We ran hybrid DFT (HSE06) on MgZrO3 (#148) and found that its computed minimum direct band gap is 6.25 eV and its computed fundamental gap including spin–orbit effects is 6.23 eV. We ran hybrid DFT (HSE06) on LaBiO4 (#15) and found that its computed minimum direct band gap is 2.73 eV, its density ρ is 7.74 g/cm3 and its energy above the lowest-energy combination of other phases is 36 meV atom⁻¹.